Formula  Space group  Case  Theory  Remark  Result
TaNi3  Pm-3n  -  r2SCAN+rVV10  -  density of states within about 0.4 eV of the Fermi level 0.830 states/eV per atom
SrCd2Ge2  I4/mmm  Ga substituting for Ge, 1 in 10  r2SCAN+SOC  -  density of states within about 0.4 eV of the Fermi level 0.286 states/eV per atom
Ba2PdZn4Ge3  C222  Ga-on-Zn substitution (site 3 of 3), 1 of 12 replaced  PBEsol  -  density of states within about 0.4 eV of the Fermi level 0.309 states/eV per atom
Mg2CoSn  P63/mmc  Sb-on-Sn substitution, 1 of 8 replaced  PBEsol  -  density of states within about 0.4 eV of the Fermi level 0.556 states/eV per atom
YRu2Zn2C  P4/mmm  N-on-C substitution, 1 of 4 replaced  HSE06  -  density of states within about 0.4 eV of the Fermi level 0.295 states/eV per atom
YZr3Al8  R3m  neutral vacancy on the Al sublattice (site 4 of 4), 36 atoms per supercell  r²SCAN  -  density of states within about 0.4 eV of the Fermi level 0.482 states/eV per atom
L21 ScNi2In  -  Hf-on-Sc substitution, 1 of 8 replaced  PBEsol  -  density of states within about 0.4 eV of the Fermi level 0.663 states/eV per atom
La2Zn2In3  P21/m  Al-on-Zn substitution, 1 of 8 replaced  vdW-DF2  -  density of states within about 0.4 eV of the Fermi level 0.490 states/eV per atom
MgScRhPt  F-43m  neutral Sc-on-Rh antisite defect, 32 atoms per supercell  HSE06  -  density of states within about 0.4 eV of the Fermi level 0.289 states/eV per atom
rhombohedral Sb  R-3m  -  LDA  doubtful: the k-mesh, or the interpolation on it, may be too coarse  density of states within about 0.4 eV of the Fermi level 0.154 states/eV per atom
Y3MoC3  Cmcm  -  LDA  -  density of states within about 0.4 eV of the Fermi level 0.419 states/eV per atom
BaSrMgGa2As4  Cm  -  WC  -  density of states within about 0.4 eV of the Fermi level 0.151 states/eV per atom
ordered Mg2.5Zn0.5Ag2  P4/mmm  neutral vacancy on the Mg sublattice (site 3 of 3), 40 atoms per supercell  BEEF-vdW  -  density of states within about 0.4 eV of the Fermi level 0.289 states/eV per atom
InGa3N2As2  Cmm2  -  LDA  -  density of states within about 0.4 eV of the Fermi level 0.137 states/eV per atom
Sc4SnSe2S  Imma  -  HISS  -  density of states within about 0.4 eV of the Fermi level 0.328 states/eV per atom; energy of mixing from Sc4SnSe3 and Sc4SnS3 in the Cmmm structure 18.89 meV/atom
La2Pt4NiGa3  P-4m2  neutral Ga vacancy (5-fold site), 30-atom cell  HISS  -  density of states within about 0.4 eV of the Fermi level 0.419 states/eV per atom
BaCuAs  P63/mmc  neutral vacancy on the As sublattice, 24 atoms per supercell  r²SCAN  -  density of states within about 0.4 eV of the Fermi level 0.373 states/eV per atom
ScPtPd2  P4/mmm  neutral vacancy on the Pt sublattice, 32 atoms per supercell  AM05  -  density of states within about 0.4 eV of the Fermi level 0.661 states/eV per atom
Y2RuIr3Si4  P-4m2  -  LDA  -  density of states within about 0.4 eV of the Fermi level 0.505 states/eV per atom
Ni3Au3Te8  R-3m  Bi-on-Au substitution (6-fold site), 1 of 6 replaced  PBEsol  -  density of states within about 0.4 eV of the Fermi level 0.605 states/eV per atom
Ta3W  R-3m  neutral vacancy on the W sublattice, 32 atoms per supercell  PBEsol  -  density of states within about 0.4 eV of the Fermi level 1.066 states/eV per atom
Cr  Im-3m  -  r2SCAN+SOC  -  density of states within about 0.4 eV of the Fermi level 0.669 states/eV per atom
Nb5WC2N4  P3m1  -  HSE06  -  density of states within about 0.4 eV of the Fermi level 0.238 states/eV per atom
HfTa3C2As2  P3m1  -  LDA  -  density of states within about 0.4 eV of the Fermi level 0.264 states/eV per atom
Co2NiAl3  P3m1  neutral Co-on-Ni antisite defect, 54 atoms per supercell  PBEsol  -  density of states within about 0.4 eV of the Fermi level 0.719 states/eV per atom; spin polarisation near the Fermi level -35.39 %; net spin moment of the cell 21.66 μB; largest spin moment on one atom 1.333 μB
Pb3Sn2HgSe6  P-1  -  r²SCAN  doubtful: this method may have relaxed the cell to another structure than the given one  density of states within about 0.4 eV of the Fermi level 0.064 states/eV per atom
NiSi  Pmmn  -  OFR2  -  density of states within about 0.4 eV of the Fermi level 0.277 states/eV per atom
La2Ru2CGe2  C2/m  B-on-C substitution, 1 of 4 replaced  r²SCAN  -  density of states within about 0.4 eV of the Fermi level 0.477 states/eV per atom
MoVS2Se2  P-6m2  neutral vanadium-on-Mo antisite defect, 24 atoms per supercell  rev-vdW-DF2  -  density of states within about 0.4 eV of the Fermi level 0.543 states/eV per atom; spin polarisation near the Fermi level -14.62 %; net spin moment of the cell 2.691 μB; largest spin moment on one atom 0.653 μB
MgZr3Rh4  R-3m  -  HSE06  -  density of states within about 0.4 eV of the Fermi level 0.599 states/eV per atom
Ga2AlNAs2  Cm  neutral As vacancy (next to 1 Al and 3 Ga), 36-atom cell  HSE06  -  density of states within about 0.4 eV of the Fermi level 0.077 states/eV per atom
Pd2Au  I4/mmm  Cd-on-Au substitution, 1 of 9 replaced  r²SCAN  -  density of states within about 0.4 eV of the Fermi level 1.068 states/eV per atom